We ran PBEsol on substitutional sodium on the niobium site (site 1 of 3) in BaNb7O9 (P4/mmm) (1 in every 14 substituted) and found that its ΔE_sub is 1.22 eV.
We ran r²SCAN on substitutional tin on the vanadium site in monoclinic lanthanum vanadate (1 in every 4 substituted) (remark: doubtful: two programs disagree under PBEsol) and found that its ΔE_sub is 6.83 eV.
When substitutional ruthenium on the rhodium site (next to 8 Pt and 4 Rh) in Rh3Pt4Pd (C2/m) (1 in every 12 substituted) is calculated with PET-MAD-S 1.6 (machine-learned potential), the ΔE_sub is 0.25 eV.
When substitutional zirconium on the calcium site in Ca2Rh4NiB4 (Fmmm) (1 in every 8 substituted) is calculated with TM (remark: doubtful: it includes the strain energy of another functional's geometry), the ΔE_sub is 0.11 eV.